{"formula": "gas-phase dissociative ionization e⁻ + MnMe(CO)4 → MnMe(CO)3 + CO⁺ + 2 e⁻", "xc": "B2GP-PLYP-D3(BJ)//ωB97X-D3(BJ)", "remark": "not checked against measurements; a ground state's spin is unsure", "thermodynamic energy threshold E_thr at 0 K [eV]": 15.75}